Crystal; Space group; Theory; Calculated band gap [eV]
chalcopyrite MgGeAs₂; -; HSE06; 1.5
Ba₃Fe₂AlO₉; No. 164; r2SCAN+U; 0.0